Calculated properties

Q: What does PBEsol+D3(BJ)-ATM give for fluorite ThO2 ((001) biaxial strain, ε = +1%)?
A: The ΔE vs. the undeformed cell is 3.688 meV/atom and the avg. in-plane stress (+ = tension) is 4.133 GPa.

Task: estimate the LDA result for Ni5Al3 in Cmmm ((001) biaxial strain, ε = -3%).
Answer: ΔE vs. the undeformed cell 21.97 meV/atom and avg. in-plane stress (+ = tension) -11.33 GPa

Task: estimate the PET-OMat-S+D3(BJ) (machine-learned potential) result for CsRb3H4 in Pm-3m (-0.75% uniaxial deformation along [110]).
Answer: ΔE vs. the undeformed cell 0.110 meV/atom and σ_uniaxial (tensile > 0) -0.155 GPa

Task: estimate the PBEsol result for ZrTiO4 in P2/c (ε_biax = +2.4% in the (001) plane, all other strains zero).
Answer: ΔE vs. the undeformed cell 19.37 meV/atom and avg. in-plane stress (+ = tension) 9.941 GPa

Task: estimate the MACE-MPA-0 (machine-learned potential) result for ReTcB4 in C2/m ((001) biaxial strain, ε = -1.5%).
Answer: ΔE vs. the undeformed cell 8.954 meV/atom and avg. in-plane stress (+ = tension) -10.99 GPa

Task: estimate the PBE+D3(BJ) result for WMoS3Te in P3m1 (+3% biaxial strain in the (0001) plane, other dimensions held).
Answer: ΔE vs. the undeformed cell 25.34 meV/atom and avg. in-plane stress (+ = tension) 6.913 GPa

Task: estimate the PET-OMAD-S (machine-learned potential) result for TiNiSi2 in P4/mmm (ε_biax = +1.5% in the (110) plane, all other strains zero).
Answer: ΔE vs. the undeformed cell 6.315 meV/atom and avg. in-plane stress (+ = tension) 5.241 GPa

Q: What does PET-OMat-S (machine-learned potential) give for BaAg2Pb in R-3m (-3% uniaxial strain along [0001])?
A: The ΔE vs. the undeformed cell is 1.647 meV/atom and the σ_uniaxial (tensile > 0) is -0.566 GPa.

Task: estimate the EAM (force field) result for W5Mo2 in Fmmm ((001) biaxial strain, ε = +1.5%).
Answer: ΔE vs. the undeformed cell 11.26 meV/atom and avg. in-plane stress (+ = tension) 7.367 GPa

Task: estimate the PBE+D3(BJ) result for BeZnSeTe in Pmm2 (ε_biax = +3.6% in the (100) plane, all other strains zero).
Answer: ΔE vs. the undeformed cell 11.17 meV/atom and avg. in-plane stress (+ = tension) 2.097 GPa

Task: estimate the PBE result for SnSiO4 in Cmmm (ε_biax = +2.4% in the (001) plane, all other strains zero).
Answer: ΔE vs. the undeformed cell 15.48 meV/atom and avg. in-plane stress (+ = tension) 9.924 GPa

Task: estimate the MACE-MPA-0+D3(BJ) (machine-learned potential) result for LiMnO2 in P-1 ((001) biaxial strain, ε = -1.5%).
Answer: ΔE vs. the undeformed cell 4.880 meV/atom and avg. in-plane stress (+ = tension) -5.550 GPa

Task: estimate the PET-OMat-S (machine-learned potential) result for PbSnTe2 in P4/mmm (+2.4% strain along [001], no Poisson relaxation).
Answer: ΔE vs. the undeformed cell 5.428 meV/atom and σ_uniaxial (tensile > 0) 1.996 GPa

Task: estimate the PBE result for SnSiC2 in P63mc (-0.5% uniaxial strain along [0001]).
Answer: ΔE vs. the undeformed cell 0.405 meV/atom and σ_uniaxial (tensile > 0) -1.924 GPa

Q: What does MACE-MPA-0 (machine-learned potential) give for GaAl2Sb3 in I-4m2 (-0.5% uniaxial deformation along [001])?
A: The ΔE vs. the undeformed cell is 0.105 meV/atom and the σ_uniaxial (tensile > 0) is -0.225 GPa.

Q: What does GFN1-xTB (tight binding) give for GeSi2N4 in Pm (+2% uniaxial strain along [010])?
A: The ΔE vs. the undeformed cell is 4.245 meV/atom and the σ_uniaxial (tensile > 0) is 5.762 GPa.